First-principles data

[SevenNet-0+D3(BJ) (machine-learned potential)] orthorhombic Sb4S3Se3 (space group Pmn2_1): lowest q = 0 optical phonon frequency ν_opt (minus sign if imaginary) = 19.38 1/cm
[PET-OMat-S (machine-learned potential)] trigonal Ti2ZrCN2(11-20) surface (space group P3m1), film 7.7 angstroms in thickness: surface energy σ = 2.61 J m⁻²
[HSE06@PBE] monoclinic SbPO5 (space group C2/c): theoretical VBM–CBM gap = 4.34 eV
[DFT-PBEsol] tetragonal Ni8CO (space group P4/mmm), B_i^0, 40-atom host supercell: greatest distance moved by any host atom = 0.142 Å